DFT results

single copper adatom on Mo(110) whose surface layer is a quarter Mg by DFT-PBEsol (remark: the same calculation in r2SCAN+rVV10 missed its lab check on metal adatoms; the added element's arrangement is assumed) => adsorption energy from the free atom (negative if bound) -3.912 eV
ZrO2:Y (Pca2₁, 6.25% cation-site substitution, 1.56% of O sites vacant for charge balance), (001) epitaxial film, -3% biaxial strain, alloy modeled by one Zr30Y2O63 SQS by DFT (LDA) (remark: not checked against measurements) => mean static permittivity (at fixed strain) 24.5, static permittivity normal to the film (at fixed strain) 30.1, mean optical permittivity 5.42, static permittivity along the long axis a (at fixed strain) 19.5, static permittivity along b (at fixed strain) 23.9, static permittivity along the polar axis c (at fixed strain) 30.1